Simulation summary

Calculations on RuAg7 [I4/mmm, tetragonal] with MACE-MPA-0 (machine-learned potential) yield a formation energy per atom of 0.2 eV/atom.
Calculations on CaCuAsF [P4/nmm, tetragonal] with TM (remark: doubtful: it includes the strain energy of another functional's geometry) yield a formation energy per atom of -1.8 eV/atom.
Calculations on RuPt4NiGe4 [Amm2, orthorhombic] with BEEF-vdW yield a formation energy per atom of -0.3 eV/atom.
Calculations on FeMnS3 [P21/m] with DFT (PBEsol) yield a formation energy per atom of -0.6 eV/atom.
Calculations on LuCo [Pm-3m] with PET-OMat-S (machine-learned potential) yield a formation energy per atom of -0.3 eV/atom.
Calculations on NiCr2S4 [Fd-3m, cubic] with DFT (PBEsol) (remark: doubtful) yield a formation energy per atom of -0.7 eV/atom.
Calculations on K2NiF4-type dicalcium silicate with MACE-MPA-0 (machine-learned potential) yield a formation energy per atom of -3.0 eV/atom. As measured, Ca2SiO4 (larnite, P21/c) has a formation enthalpy of -2319.6 kJ/mol, or -3.4344 eV/atom (298 K).
Calculations on Ca3Ag3As2Sb [P-62m] with MACE-MPA-0 (machine-learned potential) yield a formation energy per atom of -0.8 eV/atom.
With DFT (LDA), we obtain for C9H7As3 [P-1, triclinic] (remark: doubtful: it includes the strain energy of another functional's geometry) a formation energy per atom of 0.4 eV/atom.
Calculations on MnPd4Au [P-1, triclinic] with SevenNet-l3i5 (machine-learned potential) yield a formation energy per atom of -0.2 eV/atom.
With DFT (r2SCAN), we obtain for PdCu2Al [P4/mmm, tetragonal] a formation energy per atom of -0.4 eV/atom.
With DFT (PBEsol), we obtain for HfPdMn [I4mm, tetragonal] (remark: not the ground state) a formation energy per atom of -0.3 eV/atom.
Calculations on Ag4Al5 [P-1, triclinic] with hybrid DFT (HSE06) yield a formation energy per atom of 0.0 eV/atom.
With vdW-DF, we obtain for ZnSiO3 [Cmcm] a formation energy per atom of -2.2 eV/atom. As measured, ZnSiO3 (phase not stated) has a formation enthalpy of -1232 kJ/mol (298 K).
Calculations on YWF6 [Fm-3m, cubic] with DFT (PBEsol) yield a formation energy per atom of -2.8 eV/atom.
Calculations on In2Pb [Fm-3m] with DFT (PBEsol) yield a formation energy per atom of 0.1 eV/atom.
Calculations on TiTaCu5Pt [Pmm2, orthorhombic] with DFT (PBEsol) yield a formation energy per atom of 0.0 eV/atom.
With PET-OMat-S+D3(BJ) (machine-learned potential), we obtain for Mg6S5Te [C2, monoclinic] a formation energy per atom of -1.4 eV/atom.
Calculations on Co4NiCu3 [R-3m] with DFT (r2SCAN) yield a formation energy per atom of 0.1 eV/atom.
Calculations on Rb3TaS4 [I-43m, cubic] with DFT (PBEsol) yield a formation energy per atom of -1.2 eV/atom.
With rVV10, we obtain for C5H5FIN [P21/m] a formation energy per atom of -0.3 eV/atom.
With hybrid DFT (HSE06), we obtain for Y2Fe2In [Cmmm, orthorhombic] a formation energy per atom of 0.3 eV/atom.
With WC, we obtain for silver aluminum sulfide (AgAlS2) [P3m1, trigonal] a formation energy per atom of -0.7 eV/atom.
With DFT (PBEsol), we obtain for NaBa2Fe2N3 [C2/c, monoclinic] a formation energy per atom of -0.5 eV/atom.